With r2SCAN+rVV10, we obtain for Bi1 In1 Se2 in C2/m, #12 a mean atomic volume of 30 Å³/atom.
With r2SCAN meta-GGA, we obtain for NdCu2Si2 in I4/mmm a volumetric mass density of 6.64 g/cc and a DOS at the Fermi level of 0.238 per eV per atom.
Calculations on Be1 Te2 Zn1 in P-4m2, #115 with DD-r2SCANH with spin-orbit coupling yield an energy by which the lowest direct gap exceeds the band gap with the DD-r2SCANH functional of 0.30 eV.
Calculations on Ag2CuSbS4 in I-4 with HSE06 hybrid DFT yield a calculated direct band gap of 0.86 eV and a bandgap calculated with spin–orbit coupling (SOC) of 0.86 eV.
Calculations on Ga3 N20 O56 Pt1 in C2, #5 with HSE06 hybrid DFT yield a calculated band gap of 2.7 eV.
With r2SCANh, we obtain for AgCu15Mo8O32 in C2 a calculated band gap of 2.2 eV.
Calculations on the (010) surface of AgAuTe4 in P2/c (slab: large) with r2SCAN meta-GGA yield a r2SCAN-calculated adsorption energy E_ads for OH of 1.18 eV, a r2SCAN-calculated adsorption energy E_ads for OOH of 4.57 eV and a ΔEad(OH) − ΔEad(OOH) from DFT with r²SCAN of -3.398 eV.
With r2SCAN meta-GGA, we obtain for AgZn2BO4 in I-42m a volumetric mass density of 6.25 g/cc, an E_compound − E_competing phases of 45 meV/atom and an atomization energy per atom of 4.52 eV per atom.